Compound & Functional & Remark & ΔE$_{ads}$ (negative for stable adsorption) [eV] & Formation energy E$_{f}$ with respect to gaseous HI, SiH$_{4}$ and H$_{2}$ [eV] \\
\hline
adsorbed SiH$_{2}$I$_{2}$ on Si-terminated TaSi$_{2}$(10$\bar{1}$2) & r2SCAN+rVV10//rev-vdW-DF2 & the same calculation in rev-vdW-DF2 missed its lab check; some starts fell apart, so it may be short-lived & -1.15 & -2.56 \\